{"formula": "NaCuFe2S4", "sg": "Pmn21", "xc": "r²SCAN", "net moment [μB per atom]": 0.00}
{"formula": "NaBiTe2", "sg": "I4/mcm", "xc": "HSEsol", "net moment [μB per atom]": 0.00}
{"formula": "BaAg2GeS4", "sg": "I-42m", "xc": "r²SCAN", "net moment [μB per atom]": 0.00}
{"formula": "SrTaBO5", "sg": "C2/c", "xc": "HSE06", "net moment [μB per atom]": 0.00}
{"formula": "Rb4Pb3P4S15", "sg": "P1", "xc": "r²SCAN", "net moment [μB per atom]": 0.00}
{"formula": "ordered Rb0.5Na0.5MgH3", "sg": "P4/mmm", "xc": "r2SCANh", "net moment [μB per atom]": 0.00}
{"formula": "Ni2Mn3Ti3O12", "sg": "R3", "xc": "r2SCAN+U", "remark": "the magnetic order is undecided", "net moment [μB per atom]": 0.55}
{"formula": "LiYb2AlSn2", "sg": "P-6m2", "xc": "r²SCAN", "net moment [μB per atom]": 0.00}
{"formula": "BaHg2InTe4", "sg": "P222", "xc": "r²SCAN", "net moment [μB per atom]": 0.00}
{"formula": "Cs2AgF6", "sg": "I4/mmm", "xc": "r²SCAN", "remark": "the magnetic order is undecided", "net moment [μB per atom]": 0.00}
{"formula": "KHgP", "sg": "P63/mmc", "xc": "r²SCAN", "net moment [μB per atom]": 0.00}
{"formula": "CsMn2SbO", "sg": "I4mm", "xc": "r2SCAN+rVV10", "net moment [μB per atom]": 0.00}
{"formula": "FeCoP", "sg": "F-43m", "xc": "PBE", "net moment [μB per atom]": 1.27}
{"formula": "Pb2ZrTiO6", "sg": "Pmm2", "xc": "HSE06", "net moment [μB per atom]": 0.00}
{"formula": "V4C2N", "sg": "P63/mmc", "xc": "r²SCAN", "net moment [μB per atom]": 0.00}
{"formula": "LiFeScS3", "sg": "Cmc21", "xc": "r2SCAN+rVV10", "net moment [μB per atom]": 0.00}
{"formula": "Rb2NaAuO2", "sg": "I4/mmm", "xc": "r²SCAN", "net moment [μB per atom]": 0.00}
{"formula": "cubic perovskite RbPbCl3", "sg": "Pm-3m", "xc": "r2SCAN+rVV10", "net moment [μB per atom]": 0.00}
{"formula": "Nb4MoRu3", "sg": "Im-3m", "xc": "PBE", "net moment [μB per atom]": 0.00}
{"formula": "NaMnGe", "sg": "P63/mmc", "xc": "r²SCAN", "net moment [μB per atom]": 1.35}
{"formula": "ZnMn2N2", "sg": "P63/mmc", "xc": "r²SCAN", "net moment [μB per atom]": 0.00}
{"formula": "K2NiO3", "sg": "Imma", "xc": "r2SCAN+U", "net moment [μB per atom]": 0.00}
{"formula": "TaVBr6", "sg": "P-31m", "xc": "r2SCAN+rVV10", "net moment [μB per atom]": 0.00}
{"formula": "Na4FeOF4", "sg": "P21/m", "xc": "r2SCAN+U", "net moment [μB per atom]": 0.00}
{"formula": "cerussite (lead carbonate)", "xc": "r2SCAN+rVV10", "net moment [μB per atom]": 0.00}
{"formula": "Cs6Rb3GdTe6", "sg": "P1", "xc": "PBE", "net moment [μB per atom]": 0.44}
{"formula": "Nb6RhSn", "sg": "F4132", "xc": "PBE", "net moment [μB per atom]": 0.00}
{"formula": "Na3Cr4O8", "sg": "R3m", "xc": "r²SCAN", "remark": "the magnetic order is undecided", "net moment [μB per atom]": 0.33}
{"formula": "YbSBr", "sg": "Pmmn", "xc": "r2SCAN+rVV10", "remark": "the magnetic order is undecided", "net moment [μB per atom]": 0.00}
{"formula": "lithium boron nitride", "sg": "P42/mnm", "xc": "r2SCANh", "net moment [μB per atom]": 0.00}
{"formula": "MgFeNi2Sb2", "sg": "I-42d", "xc": "r²SCAN", "net moment [μB per atom]": 0.67}
{"formula": "Li9Cr3N8", "sg": "Pmm2", "xc": "r²SCAN", "net moment [μB per atom]": 0.00}